Calculated properties

r2SCAN ΔSCF on r2SCAN+rVV10 geometries run on bare Co(0001), surface Co atom (bonded to 9 Co, and to N of the adsorbate; level with the adsorbate-free surface's top heavy atom) beside intact adsorbed pyrrole, coverage 1.19 per nm² (remark: its lab check passed, but had no case like this; about the mean of a spin-split line) finished: Co 2p3/2 relative binding energy (substrate line set to zero) = -0.03 eV, initial-state term of ΔEB(Co 2p3/2) relative to the substrate line = -0.05 eV, Co 2p3/2 core-level shift from the substrate line (final-state part only) = 0.02 eV